r²SCAN+DMFT at 600 K with a fixed double counting, paramagnetic predicts that Ni₇Co [Fm3̄m] (double counting: fixed, bands: r2scan, kelvin: 600) has an energy gap from paramagnetic DMFT of 0.0 eV, a max. long-lived local moment m_z (DMFT, PM phase) of 1.01 μ_B and a maximum DMFT instantaneous local moment √⟨m_z²⟩ of 1.66 μ_B.